Q: What does DFT (r2SCAN) give for BaMg<sub>4</sub>Si<sub>3</sub> (102) [No. 123]?
A: The adsorption energy of whole H2 in r2SCAN is -0.07 eV.

Q: What does DFT (r2SCAN) give for Fe<sub>2</sub>AlSi<sub>3</sub> (001) [No. 129]?
A: The adsorption energy of whole H2 in r2SCAN is -0.26 eV.